Computed values

compound & symmetry & theory & number of electrons in occupied 5d states per Au atom & centroid of the occupied Au 5d PDOS (E$_{F}$ = 0) [eV] & number of electrons in occupied 3p states per Al atom & centroid of the occupied Al 3p PDOS (E$_{F}$ = 0) [eV] \\
\hline
Mg8Au2Al & Imm2 & DFT (r2SCAN) & 9.8 & -5.22 & 3.9 & -2.46 \\